{"formula": "Ba2RuNbO6", "sg": "P4/mmm", "xc": "GGA-PBE", "D(E) averaged from about 0.2 eV below to about 0.2 eV above EF [states/eV per atom]": 0.268, "max. atomic spin moment ms [Bohr magnetons]": 0.888}
{"formula": "Ca3Zr3Sn2C2", "sg": "P-4m2", "case": "+1% biaxial strain in the (100) plane", "xc": "PW91", "D(E) averaged from about 0.2 eV below to about 0.2 eV above EF [states/eV per atom]": 0.527}
{"formula": "PbSnO2Se", "sg": "P4/mmm", "xc": "r2SCAN+rVV10", "D(E) averaged from about 0.2 eV below to about 0.2 eV above EF [states/eV per atom]": 0.048}
{"formula": "CdSn2ZnO4", "sg": "Pmm2", "xc": "r²SCAN", "D(E) averaged from about 0.2 eV below to about 0.2 eV above EF [states/eV per atom]": 0.104}
{"formula": "KGaBr3", "sg": "R3c", "xc": "revPBE+D3(BJ)", "D(E) averaged from about 0.2 eV below to about 0.2 eV above EF [states/eV per atom]": 0.203}
{"formula": "alpha-MnS", "case": "at a pressure of 6 GPa", "xc": "r2SCAN+rVV10", "remark": "not the ground state", "D(E) averaged from about 0.2 eV below to about 0.2 eV above EF [states/eV per atom]": 0.284, "mean magnitude of the group velocity on the Fermi surface [10⁵ m/s]": 4.812, "spin polarisation near the Fermi level [%]": 34.82, "max. atomic spin moment ms [Bohr magnetons]": 4.399, "experimental value": "MnS (α, Fm-3m) at ambient pressure: ordered moment = 5 μB (for Mn, low temperature, neutron diffraction)"}
{"formula": "V3B4", "sg": "Immm", "case": "(001)-plane biaxial strain: -1.6%", "xc": "GGA-PBEsol", "D(E) averaged from about 0.2 eV below to about 0.2 eV above EF [states/eV per atom]": 0.393, "total energy per atom referenced to zero strain [meV atom⁻¹]": 9.825, "mean in-plane stress σ∥ (positive = tensile) [GPa]": -11.77}
{"formula": "MnFe3", "sg": "P4/mmm", "xc": "GGA-PBE", "D(E) averaged from about 0.2 eV below to about 0.2 eV above EF [states/eV per atom]": 1.129, "mean magnitude of the group velocity on the Fermi surface [10⁵ m/s]": 2.527, "spin polarisation near the Fermi level [%]": 53.29, "max. atomic spin moment ms [Bohr magnetons]": 2.229}
{"formula": "FePdB2", "sg": "I-4m2", "xc": "SCAN", "D(E) averaged from about 0.2 eV below to about 0.2 eV above EF [states/eV per atom]": 0.323, "spin polarisation near the Fermi level [%]": 14.96, "max. atomic spin moment ms [Bohr magnetons]": 1.448}
{"formula": "Sc2PBr2Cl", "sg": "Pmmm", "xc": "GGA-PBE", "D(E) averaged from about 0.2 eV below to about 0.2 eV above EF [states/eV per atom]": 0.336}
{"formula": "Co4HfZrSi4", "sg": "C2/m", "case": "-2% [100] uniaxial strain", "xc": "GGA-PBE", "D(E) averaged from about 0.2 eV below to about 0.2 eV above EF [states/eV per atom]": 0.541}
{"formula": "A15 Cr3Pt", "case": "initial space group Pm-3n", "xc": "GGA-PBEsol", "D(E) averaged from about 0.2 eV below to about 0.2 eV above EF [states/eV per atom]": 1.471, "relative energy vs. the P63/mmc polymorph [meV atom⁻¹]": -17.41}